Simulation summary

Ag3CuS2 [R-3m] | LC-ωPBE | computed band gap E$_g$ 7.2 eV; vs observed: Ag3CuS2 (jalpaite, I41/amd): band gap = 1.05 eV (298 K, direct)
Ga$_3$InSb$_4$ [P$\bar{4}$m2, tetragonal] | HSE06 hybrid DFT | computed band gap E$_g$ 0.5 eV; vs observed: Ga0.75In0.25Sb (alloy, F-43m): band gap = 0.5 eV (polycrystal, 300 K, electrical and optical)
PdAg$_5$ [P$\bar{6}$2m, hexagonal] | HSEsol | computed band gap E$_g$ 0.0 eV
Zr$_6$Se$_3$S [Amm2, orthorhombic] | HSE06+D3(BJ) | computed band gap E$_g$ 0.0 eV
CsRbK2S2 [P4mm] | DD-r2SCANH | computed band gap E$_g$ 4.5 eV
La3LuO6 [P3m1], at 15 GPa | HSE06 hybrid DFT | computed band gap E$_g$ 5.4 eV
CaBa$_2$B$_2$O$_6$ [R$\bar{3}$m, rhombohedral] | DFT-LDA | computed band gap E$_g$ 4.6 eV
ZnSrBaTeO$_6$ [Cm, monoclinic] | HSE06 hybrid DFT | computed band gap E$_g$ 3.1 eV